DFT results

Within vdW-DF2, MoF6 on clean Mo(110) (coverage 0.89 per nm², intact) (remark: at best metastable, as a reacted form is lower in r2SCAN+rVV10) is found to have a shortest bond from adsorbate F to surface Mo of 2.08 Å.